Within MACE-MPA-0 (machine-learned potential), CdAl4Sb3AsSe [Pm] is found to have an average volume per atom of 28.4 A^3/atom.
Within r2SCAN meta-GGA, neutral V_Ga (next to 3 As and 1 P) in As2GaIn2P [P3m1] (calculated in a cell of 48 atoms) is found to have an avg. 1NN radial relaxation around the defect (+ outward, − inward) of -0.061 Å and a maximum host-atom displacement of 0.305 Å.